Computed values

crystal, space group, case, functional, remark, result, measured
NbZr2Hf2N5, I4/mmm, -, DFT (LDA), -, density of states within about 0.2 eV of the Fermi level 0.311 states/eV per atom, -
Cd5S2SeTe2, R3m, -, MACE-MPA-0 (machine-learned potential), -, volume 31.2 Å³/atom, -
L12 Ir3Nb, -, -, DFT-PBE, without LO-TO splitting, highest zone-center phonon 163 cm-1, -
WHfSi4, Amm2, -, PBE+SOC, -, density of states within about 0.2 eV of the Fermi level 0.580 states/eV per atom, -
SnSi7Ge8, Cm, -2.4% biaxial strain in the (100) plane, MACE-MPA-0 (machine-learned potential), -, "energy relative to the unstrained cell 12.82 meV/atom; mean in-plane stress, positive in tension -3.959 GPa", -
Ti2Nb2VN5, R3m, -, DFT (LDA), -, lattice constant a 2.977 Å; lattice constant c 36.90 Å; density 7.080 g/cm³; mean distance to the nearest neighbour 2.091 Å; shortest distance from V to its first shell of neighbours 2.045 Å; longest distance from V to its first shell of neighbours 2.074 Å, -
VSc2, P-6m2, -, DFT-PBE, -, density of states within about 0.2 eV of the Fermi level 1.058 states/eV per atom; mean Fermi velocity 2.638 10⁵ m/s; spin polarisation near the Fermi level -45.09 %; largest spin moment on one atom 0.999 μB, -
Li8S3O, Pm-3m, (001) in-plane biaxial strain of +1.5%, PBE0@PBE, -, calculated smallest direct gap 4.662 eV, -
Nb3TaAs2P2, Pmm2, (001) in-plane biaxial strain of -1.2%, DFT-PBEsol, -, "energy relative to the unstrained cell 5.688 meV/atom; mean in-plane stress, positive in tension -4.470 GPa", -
normal spinel Ga2CoO4, -, -, DFT-PBE, -, lattice constant a 8.448 Å; density 5.781 g/cm³; mean distance to the nearest neighbour 2.000 Å; shortest distance from Co to its first shell of neighbours 1.991 Å; longest distance from Co to its first shell of neighbours 1.991 Å, "a = 8.326 Å (spinel, single crystal)"
Pb4S3Se, Cmmm, (001) in-plane biaxial strain of +3%, DFT (LDA), -, "energy relative to the unstrained cell 15.01 meV/atom; mean in-plane stress, positive in tension 3.120 GPa", -
LaScAl2O6, Imm2, +1.5% biaxial strain in the (010) plane, DFT-PBEsol, -, volume 10.4 Å³/atom, -